DFT results

r2SCAN meta-GGA run on ScSb2S4I (P4/mmm) finished: density of states N(E) averaged over approximately EF ± 0.2 eV = 0.208 states/eV per atom